First-principles data

[MACE-MPA-0 (machine-learned potential)] rhombohedral TiNb2C2 in R-3m: C44 = 78.16 GPa, Hill-averaged Poisson ratio = 0.319, longitudinal acoustic velocity (polycrystalline average) = 7.815 km/s, polycrystalline shear wave velocity = 4.029 km/s, ΘD (elastic) = 579.5 K
[DFT-PBEsol] tetragonal LaYV2O8 in I-4m2: average volume per atom = 14.0 Å^3/atom
[MS-PBEl] tetragonal CaRu2GeP in I4mm: density of states N(E) averaged over approximately EF ± 0.2 eV = 0.501 states/eV per atom
[vdW-DF-cx] F in R-3m, at 2 GPa: average volume per atom = 13.3 Å^3/atom
[r2SCAN+SOC] Hf2ZrVN4 in P3m1: average volume per atom = 11.0 Å^3/atom
[AM05] PbBi2TiO6 in R3: average volume per atom = 15.1 Å^3/atom
[DFT-PBEsol] Mg2CdO3 in P-3m1: calculated electronic band gap = 2.03 eV
[DFT-PBEsol] hexagonal YHfCu4Al2 in P-6m2: compression modulus = 118 GPa
[DFT-r2SCAN] hexagonal Li2Te in P63/mmc: calculated minimum vertical band gap = 3.085 eV
[DFT-r2SCAN] hexagonal Ti6InBi in P-6m2: average volume per atom = 18.3 Å^3/atom
[DFT-r2SCAN] trigonal Ta2C in P-31m: D_calc = 15.01 g cm⁻³, avg. NN distance rNN = 2.179 Å, lattice constant a = 5.405 Å, lattice parameter c = 4.906 Å, average Ta-site bond length (3 nearest neighbors) = 2.182 Å; vs experiment: Ta2C (P-3m1): density 15.04 g/cm³ (X-ray)
[DFT-HSE06] cubic Ba2IrNiO6 in Fm-3m (remark: doubtful: two programs disagree under PBEsol): minimum first-shell distance around O = 1.925 Å, distance from oxygen to the furthest atom in its first coordination sphere = 2.093 Å
[DFT-r2SCAN] IrO2 in P42/mnm, +3% uniaxial strain along [001]: mean ε_trans = -0.922 %
[DFT-PBEsol] triclinic YSc5WO12 in P1, +2% (001) biaxial strain, out-of-plane dimension fixed: static relative permittivity = 35.8
[DFT-PBEsol] MgCdS2 in P-4m2, -2.4% biaxial strain in the (001) plane: average volume per atom = 23.3 Å^3/atom
[PET-OMAD-S (machine-learned potential)] monoclinic Lu2Ga2P2SbAs in P2 (remark: without LO-TO splitting): ω_max(Γ) = 354 cm⁻¹